{"formula": "yttrium at the coincidence-lattice interface of copper (111) with the nitrogen-terminated (111) face of TiN", "case": "one solute per 0.66 nm² of interface, lattice-matched at 4:3 surface cells with a 30° twist, mismatch strain of -2.4% and -2.4% taken up by TiN", "xc": "r2SCAN", "remark": "not checked against measurements; an idealized interface, with no sites tried inside the TiN; may depend strongly on the coverage; the two sides sheared, so it depends on the coverage", "free-surface segregation energy from a substitutional site in bulk Cu (negative if bound) (solute on the Cu fracture surface) [eV]": -1.73}